Formula, Symmetry, System, Method, Remark, Ionization potential [eV]
InAlP2 (110) surface, I-42d, d_slab = 4.0 Å, N12, -, 5.57
MnPdO4, -, "N-for-O substitution (N(O)) (next to 2 Mn and 1 Pd) in a sheet, 1/24 substitution", r²SCAN+rVV10, not the ground state; doubtful, 8.03
YGaI4, C2/m, "sheet, 1 layer", HSE06, -, 5.79
KSrRhH6 (110) surface, F-43m, d_slab = 5.4 Å, HISS, -, 6.05
CuGa2AsTe2 (100) surface, I-4m2, d_slab = 8.3 Å, PBEsol, -, 4.10
BaCoO3 (barium cobaltite), Cmcm, "(100) face, d_slab = 5.7 Å", r2SCAN, -, 3.68
PbSn2SSe2 (110) surface, I4/mmm, d_slab = 14.8 Å, sX-LDA, -, 4.15
AgSn2As3 (010) surface, Cc, d_slab = 19.2 Å, HISS, -, 4.83
Pb2SSe (101) surface, P4/nmm, d_slab = 12.3 Å, TASK, -, 4.62
Ga5PAs3Sb (010) surface, Imm2, d_slab = 4.0 Å, HSE06, -, 5.21
MgAgP (110) surface, F-43m, d_slab = 10.7 Å, HSE12s, -, 4.48
KScSe2 (11-20) surface, R3m, d_slab = 5.9 Å, PBEsol, -, 4.33